First-principles data

Calculations on an In atom (bonded to 6 O; 3.80 Å from the defect) at an O vacancy holding two H (charge 0; as two H on metals; the missing O was bonded to 2 Ga and 1 Zn; nearest metals Ga at 1.7 Å, Ga at 1.9 Å, Zn at 2.0 Å, Zn at 3.8 Å and In at 3.9 Å) in InGaZnO4 in the amorphous phase with HSE06 on r²SCAN geometries (remark: such values missed their lab check, which had only other elements; a learned potential made the glass; the sign means little, as η is near 1) yield a quadrupole coupling C_Q of ¹¹⁵In of -255 MHz.